Cs2SrSn2Se4 (space group C2/m)
functional: DD-r2SCANH
computed bandgap: 1.63 eV